## adsorbed SiBr₃Cl on the Mo–Si-terminated t-MoSi₂(110) surface (t = tetragonal)
rev-vdW-DF2 results
remark: this method missed its lab check
chemisorption or physisorption energy (negative if bound): -2.47 eV
ΔEf [HCl(g)/SiH₄(g)/HBr(g)/H₂(g) reference]: -5.50 eV

## oxygen adatom on a clean nickel (111) surface, coverage 1.20 per nm²
RPBE results
remark: the same calculation in r2SCAN+rVV10 missed its lab check
E_slab+ads − E_slab − E_ads,free: -4.98 eV
adsorption energy relative to ½ O₂: -2.08 eV

## surface-bound cyclo[CH(SiH₃)CHCHCHCH] on the Si-terminated RhSi(011) slab (MnP-type bulk cell with b < a < c)
rev-vdW-DF2 results
remark: this method missed its lab check; a pose with a barely broken bond is lower; some starts fell apart, so it may be short-lived
chemisorption or physisorption energy (negative if bound): -1.83 eV
energy of formation from SiH₄(g), CH₄(g) and H₂(g): 4.16 eV

## Ti(OiPr)4 adsorbed on amorphous InGaZnO4 with 6.9 OH per nm², coverage 0.43 per nm², intact
r2SCAN+rVV10 results
remark: not checked against measurements; partly dissociated, with a bond stretched by over 18%; one small patch, and a learned potential made the glass; the surface is metastable, as it has a lower form; a bond of the surface opens
E_slab+ads − E_slab − E_ads,free: -2.69 eV

## CH3NCH2 adsorbed on Si-terminated CoSi2(111)
rev-vdW-DF2 results
remark: this method missed its lab check
chemisorption or physisorption energy (negative if bound): -1.50 eV
energy of formation from CH₄(g), NH₃(g) and H₂(g): 1.61 eV

## octafluorocyclobutane adsorbed on a free monolayer of MoS2, with one top S in 16 missing, coverage 0.72 per nm², intact
rev-vdW-DF2//r2SCAN+rVV10 results
remark: not checked against measurements
E_slab+ads − E_slab − E_ads,free: -0.32 eV

## bis(N,N'-diisopropylacetamidinato)magnesium adsorbed on α-cristobalite SiO2(101) with 4.9 single silanols per nm², coverage 0.61 per nm², intact
ωB97M-V//r2SCAN+rVV10 results
remark: the same calculation in r2SCAN+rVV10 missed its lab check; at best metastable, as a reacted form is lower in r2SCAN+rVV10
E_slab+ads − E_slab − E_ads,free: -1.55 eV

## surface-bound Al(N(CH₃)₂)Cl₂ on the (110) facet of gamma-phase TiAl terminated by aluminum atoms
r2SCAN+rVV10//rev-vdW-DF2 results
remark: the same calculation in rev-vdW-DF2 missed its lab check; the slab's lower magnetic state isn't used
chemisorption or physisorption energy (negative if bound): -2.61 eV
reaction energy of formation from solid aluminum and the gases CH₄, NH₃, HCl and H₂: -2.99 eV

## CoCp(CO)2 adsorbed on hydroxylated monoclinic ZrO2(-111), with 4.5 bridging OH per nm², coverage 0.75 per nm², intact
ωB97M-V//r2SCAN+rVV10 results
remark: not checked against measurements
E_slab+ads − E_slab − E_ads,free: -0.93 eV

## O₂ on unpassivated Cu₂O(111), coverage 0.81 per nm², intact
HSE06-D3//r2SCAN+rVV10 results
remark: not checked against measurements
E_slab+ads − E_slab − E_ads,free: 0.19 eV

## adsorbed SiCl₂ on hydroxylated anatase-TiO₂(001), 4.7 terminal OH/nm², coverage 0.78 per nm², intact
HSE06-D3//r2SCAN+rVV10 results
remark: not checked against measurements; the program warned about an electronic state; the gap nearly closes, so it's sensitive to the cell and method; the real surface's reconstruction is left out; a bond of the surface opens
E_slab+ads − E_slab − E_ads,free: -2.82 eV

## CF₄ on m-HfO₂(1̄11) bearing 2.3 singly coordinated OH, 2.3 bridging OH and 2.3 molecular H₂O per nm², coverage 0.76 per nm², intact
RPBE-D3//r2SCAN+rVV10 results
remark: not checked against measurements
E_slab+ads − E_slab − E_ads,free: -0.12 eV

## Mo(CO)₆(ads) on bare β-phase Mo₂N(001), coverage 0.69 per nm², intact
rev-vdW-DF2 results
remark: the same calculation in r2SCAN+rVV10 missed its lab check; the surface is metastable, as it has a lower form; at best metastable, as a reacted form is lower in r2SCAN+rVV10
E_slab+ads − E_slab − E_ads,free: -3.17 eV

## NH₃ on Ru(0001) with one hcp-hollow O per four surface Ru atoms in a (2×2) arrangement, coverage 0.99 per nm², intact
RPBE results
remark: not checked against measurements
E_slab+ads − E_slab − E_ads,free: -0.92 eV

## HfCl₄ on unpassivated InAs(110), coverage 0.64 per nm², intact
HSE06-D3//r2SCAN+rVV10 results
remark: the same calculation in r2SCAN+rVV10 missed its lab check
E_slab+ads − E_slab − E_ads,free: -1.54 eV

## AsH₃ on 2×1-reconstructed Si₀.₅Ge₀.₅(100) with both atoms of each dimer capped by one Cl, coverage 0.82 per nm², intact
r2SCAN+rVV10 results
remark: not checked against measurements; one random arrangement of the alloy
E_slab+ads − E_slab − E_ads,free: -0.16 eV